{"compound": "monoclinic HfO2", "space_group": "No. 14", "system": "point defect N(O), charge +2, spin 1/2, on the O site with 3 Hf at a mean 2.08 Å, about C1 symmetry, nucleus: O with 3 Hf at 2.05 to 2.11 Å, 2.71 Å from the atom with the most spin", "method": "r2SCAN on HSE06 geometries", "remark": "in a test radical the isotropic part was over 25% off the all-electron value", "¹⁷O A_iso [MHz]": -10.5, "anisotropic part b of the ¹⁷O hyperfine interaction (A∥ = a_iso + 2b) [MHz]": -5.54}
{"compound": "α-quartz SiO2", "system": "point defect Ag(Si), charge -2, spin 1/2, about C2 symmetry, nucleus: O with 1 Si at 1.56 Å and 1 Ag at 1.99 Å, 1.99 Å from the atom with the most spin, mean of 2 alike", "method": "PBEsol on HSE06 geometries", "¹⁷O A_iso [MHz]": -26.2, "anisotropic part b of the ¹⁷O hyperfine interaction (A∥ = a_iso + 2b) [MHz]": -18.4, "atomic spin population (Voronoi partitioning) [electrons]": 0.117}